crystal & space group & system & theory & calculated smallest direct gap [eV] \\
\hline
Zn$_2$SSe & P3m1, No. 156 & - & PBE0@PBE & 3.317 \\
schuetteite (Hg$_3$SO$_6$) & P3$_1$21, No. 152 & biaxially strained by +2.4% in the (0001) plane, cell otherwise fixed & rev-vdW-DF2 & 0.528 \\